At the r2SCAN level, an O vacancy near the amorphous SiO₂/β-Ga₂O₃(010) interface (β-Ga₂O₃ side of interface 1, 0.9 Å deep, site bound to 3 Ga atoms) (remark: one site in one model; the same calculation in HSE06 missed its lab check) shows a thermodynamic transition level ε(+2/0) relative to the β-Ga₂O₃ VBM of 1.90 eV.